(H₃O)₄HfOsF₁₂ (P-1, #2)
functional: r²SCAN+rVV10
calculated density: 3.80 g/cm3
formation energy with respect to competing phases: 35 meV atom⁻¹
cohesive energy of the solid: 4.07 eV per atom

LiCd₂InS₄ (I-42m, #121)
functional: HSE06
V/N: 24 Å³/atom